DFT results

HISS predicts that interstitial O near the interface of SiO2 on Si3N4 (5.8 Å into the amorphous SiO2 from interface 1, bonded to 1 O + 1 Si at charge 0, bonded to 2 Si at charge -2) (remark: one site in one model; one charge is only metastable; the defect moves or rebonds away from this site; its depth differs with its charge; the same calculation in HSE06 missed its lab check) has an Et − Ev (-1/-2), a-Si3N4 of -0.02 eV.
TASK gives interstitial H near the interface of amorphous Al2O3 on amorphous Si3N4 (4.6 Å into the amorphous Al2O3 from interface 1, bonded to 1 O at charge +1, bonded to 1 Al at charge -1) (remark: one site in one model; a metastable level in HSE06; the H stays a proton, with its electrons on the stack's own atoms; its depth differs with its charge; the same calculation in HSE06 missed its lab check) an Et − Ev (+1/0), a-Si3N4 of 2.17 eV.